DFT results

| Formula | System | Method | Cl-H bond length within the group (before the kick) [Å] | H-Cl distance at its nearest contact with the surface (before the kick) [Å] | Initial net Bader charge of the group [e] | Initial Bader charge of the Cl recoil atom [e] |
|---|---|---|---|---|---|---|
| α-cristobalite SiO2(101) with 4.9 single silanols per nm², then modified (added HCl: 3.7 per nm²) | recoil ejection of HCl from the surface, kick along the outward normal to the group HCl as a whole, which has no covalent bonds to the surface and whose Cl is outermost, 1.63 nm² cell at 0 K | r2SCAN meta-GGA | 1.37 | 1.89 | -0.07 | -0.48 |